Crystal	Case	Functional	Result
dissociation of adsorbed SiH(CH3)3 into adsorbed Si(CH3)3 and H on Si-precovered Ir(111) (7.8 Si atoms per nm²)	supercell area of 1.03 nm²	RPBE//rev-vdW-DF2	TS energy vs. gas-phase reactant 0.58 eV
transition state in the aqueous oxidation of the Ge-Ge bond of Ge(GeH3)3-GeH3 (a cluster model of germanium) by peracetic acid with HF	3 further explicit waters, etchant at 1 mol/L, its parts already together, one-step oxidation; at this point: 2 Ge-O bonds form, Ge-Ge breaks and O-O breaks	B3LYP-D4/C-PCM	r(Ge–Ge_leaving) 2.577 Å; magnitude of the imaginary wavenumber 511 cm⁻¹; interatomic distance r(Ge-O) for the developing bond 2.583 Å; angle between the incoming and leaving groups at the reaction center 55 degrees